Crystal, Space group, System, Functional, Remark, Isotropic ⁹¹Zr hyperfine coupling a [MHz]
m-zirconia, -, "V_O, charge -1, spin 1/2, on the O site with 4 Zr at a mean 2.21 Å, about C1 symmetry, nucleus: Zr with 7 O at 2.05 to 2.29 Å, 5.81 Å from the atom with the most spin", r2SCAN on HSE06 geometries, "hardly checked against measurements for such a metal; much of the isotropic part may be the PAW potential's error; the isotropic part is numerically unsure by about 3 MHz; the orbital term is left out, and may be large; the isotropic part lacks core polarization; in a test radical the isotropic part was over 25% off the all-electron value", -8.58
HZO, "Pc, monoclinic", "V_O–H_i center, polar orthorhombic phase, Hf and Zr in alternate (001) planes, charge -2, spin 1/2, on the O site with 1 Hf and 2 Zr at a mean 2.11 Å, about C1 symmetry, nucleus: Zr with 1 H at 1.99 Å and 6 O at 2.12 to 2.48 Å, with the most spin", r2SCAN on HSE06 geometries, "hardly checked against measurements for such a metal; much of the isotropic part may be the PAW potential's error; the isotropic part is numerically unsure by about 3 MHz; the orbital term is left out, and may be large; the isotropic part lacks core polarization; in a test radical the isotropic part was over 25% off the all-electron value", -61.9